Computed values

H3PO4-assisted aqueous-phase reaction GeH2(OH)-GeH3 + H2O (Ge–Ge cleavage, Ge cluster model), adduct-free direct pathway, 1 M etchant, 3 added explicit waters
functional: LC-ωPBE-D3(BJ)/SMD//B3LYP-D4
remark: this method missed its lab check; the change with temperature is unreliable; ωB97M-V's barriers for Ge and SiGe are far above those from measured etch rates
log₁₀(k_TST/s⁻¹) per bond (80 °C, [etchant] = 1 M): -13.4
log₁₀(k_TST/s⁻¹) per bond (160 °C, [etchant] = 1 M): -10.4